{"formula": "bare amorphous InGaZnO₄ substrate", "case": "C atom (in C4H10Ga; bonded to 2 H, C and Ga; C-C 1.53 Å, C-Ga 1.99 Å) of reacted GaEt3 (split into C4H10Ga (on O) and C2H5 (on Ga)), coverage 0.86 per nm²", "xc": "r²SCAN+rVV10", "remark": "one small patch, and a learned potential made the glass; other products may be lower", "length of the shortest carbon–hydrogen bond [angstrom]": 1.10, "largest bond length d(C–H) [angstrom]": 1.11, "height relative to the topmost heavy atom of the surface before adsorption [angstrom]": -0.2}